Computed values

Calculations on Ni on a Si site at the Si-terminated NiSi2(111)/N-terminated TiN(111) coincidence interface (antisite at the most stable site, one per 0.88 nm², 7:12 coincidence cell, 10.9° rotation, TiN strained by -2.8% and -2.8%) with r²SCAN (remark: an idealized interface, with no sites tried inside the TiN) yield a shortest Ni-Si distance from the antisite atom of 2.25 Å, a shortest Ni-Ni distance from the antisite atom of 2.35 Å, a shortest Ni-N distance from the antisite atom of 3.10 Å, a Bader charge of the Ni antisite atom of -0.29 e and a Voronoi volume of the Ni antisite atom of 12.9 Å³.